Simulation summary

Task: estimate the r²SCAN+rVV10 result for Na$_2$ZrCl$_6$ (P2$_1$2$_1$2$_1$) (window: 120 400).
Answer: strongest Raman line between 120 and 400 cm⁻¹ 323 cm⁻¹, scattering efficiency of the strongest Raman line between 120 and 400 cm⁻¹ 120.9 10⁻⁹ per cm and steradian, scattering efficiency of all the Raman lines between 120 and 400 cm⁻¹, longitudinal ones aside 324.2 10⁻⁹ per cm and steradian, share of the strongest Raman line between 120 and 400 cm⁻¹ in the spectrum's area 30 % and highest vibration at Γ, without the longitudinal shift 342 cm⁻¹

Q: What does r²SCAN+rVV10 give for SrGa2Br5Cl (P212121) (window: 120 400)?
A: The strongest Raman line between 120 and 400 cm⁻¹ is 180 cm⁻¹, the scattering efficiency of the strongest Raman line between 120 and 400 cm⁻¹ is 446.8 10⁻⁹ per cm and steradian, the scattering efficiency of all the Raman lines between 120 and 400 cm⁻¹, longitudinal ones aside is 891.3 10⁻⁹ per cm and steradian, the share of the strongest Raman line between 120 and 400 cm⁻¹ in the spectrum's area is 35 % and the highest vibration at Γ, without the longitudinal shift is 333 cm⁻¹.

Task: estimate the DFT-r2SCAN result for Ti2SnO6 (C2/m) (window: 120 400).
Answer: strongest Raman line between 120 and 400 cm⁻¹ 314 cm⁻¹, scattering efficiency of the strongest Raman line between 120 and 400 cm⁻¹ 284.4 10⁻⁹ per cm and steradian, scattering efficiency of all the Raman lines between 120 and 400 cm⁻¹, longitudinal ones aside 559.1 10⁻⁹ per cm and steradian, share of the strongest Raman line between 120 and 400 cm⁻¹ in the area of all above 50 cm⁻¹, longitudinal ones aside 14 % and highest vibration at Γ, without the longitudinal shift 790 cm⁻¹

Task: estimate the DFT-PBE result for AgGeCl$_3$ (R-3) (window: 120 400).
Answer: strongest Raman line between 120 and 400 cm⁻¹ 147 cm⁻¹, scattering efficiency of the strongest Raman line between 120 and 400 cm⁻¹ 993.6 10⁻⁹ per cm and steradian, scattering efficiency of all the Raman lines between 120 and 400 cm⁻¹, longitudinal ones aside 2748.1 10⁻⁹ per cm and steradian, share of the strongest Raman line between 120 and 400 cm⁻¹ in the area of all above 50 cm⁻¹, longitudinal ones aside 20 % and highest vibration at Γ, without the longitudinal shift 263 cm⁻¹

Task: estimate the DFT-r2SCAN result for KTh2Nb3O12 (C2/c) (window: 120 400).
Answer: strongest Raman line between 120 and 400 cm⁻¹ 292 cm⁻¹, scattering efficiency of the strongest Raman line between 120 and 400 cm⁻¹ 115.4 10⁻⁹ per cm and steradian, scattering efficiency of all the Raman lines between 120 and 400 cm⁻¹, longitudinal ones aside 581.7 10⁻⁹ per cm and steradian, share of the strongest Raman line between 120 and 400 cm⁻¹ in the spectrum's area 8 % and highest vibration at Γ, without the longitudinal shift 826 cm⁻¹

Q: What does r²SCAN+rVV10 give for LaAl3Br12 (P3121) (window: 120 400)?
A: The strongest Raman line between 120 and 400 cm⁻¹ is 215 cm⁻¹, the scattering efficiency of the strongest Raman line between 120 and 400 cm⁻¹ is 94.1 10⁻⁹ per cm and steradian, the scattering efficiency of all the Raman lines between 120 and 400 cm⁻¹, longitudinal ones aside is 238.3 10⁻⁹ per cm and steradian, the share of the strongest Raman line between 120 and 400 cm⁻¹ in the spectrum's area is 21 % and the highest vibration at Γ, without the longitudinal shift is 474 cm⁻¹.

Task: estimate the DFT-PBE result for LiSnCl$_3$ (R-3) (window: 120 400).
Answer: strongest Raman line between 120 and 400 cm⁻¹ 206 cm⁻¹, scattering efficiency of the strongest Raman line between 120 and 400 cm⁻¹ 383.7 10⁻⁹ per cm and steradian, scattering efficiency of all the Raman lines between 120 and 400 cm⁻¹, longitudinal ones aside 658.6 10⁻⁹ per cm and steradian, share of the strongest Raman line between 120 and 400 cm⁻¹ in the area of all above 50 cm⁻¹, longitudinal ones aside 17 % and highest vibration at Γ, without the longitudinal shift 227 cm⁻¹

Q: What does r²SCAN+rVV10 give for Bi$_3$SCl$_7$ (P3m1) (remark: with a line 81% as strong at 229 cm⁻¹)?
A: The strongest Raman line between 120 and 400 cm⁻¹ is 270 cm⁻¹.